When SnV4O12 (P-1) is calculated with DFT (r2SCAN), the net spin moment is 0.00 Bohr magnetons per atom. When InGaSe3 (R3m) is calculated with r2SCAN+rVV10, the net spin moment is 0.00 Bohr magnetons per atom. When Hf$_3$N$_3$Pb$_2$Sc (Pmm2, orthorhombic) is calculated with DFT (r2SCAN), the net spin moment is 0.00 Bohr magnetons per atom. When BePb$_{26}$S$_{27}$ (R3m, rhombohedral) is calculated with DFT (r2SCAN), the net spin moment is 0.00 Bohr magnetons per atom.